Simulation summary

1. In4Al2Sb3As3 in P-4m2, +2.4% biaxial strain in the (001) plane: PET-OMat-S (machine-learned potential) strain energy 6.847 meV atom⁻¹, mean in-plane stress σ_∥ (positive = tensile) 1.448 GPa
2. CuPdRh6 in C2/m, #12: PBEsol lowest optical phonon frequency at Γ (imaginary shown as negative) 120.5 cm⁻¹
3. InIr4Ca2Ge3 in P-4m2, #115: PBEsol volume per atom 18.4 Å^3/atom
4. Y3Mg2 in P4/mmm, #123: PET-MAD-S 1.6 (machine-learned potential) c44 39.82 GPa, ν_VRH 0.255, v_L (polycrystal) 4.407 km/s, aggregate shear-wave velocity V_S 2.528 km/s, Debye characteristic temperature from elastic data 272.1 K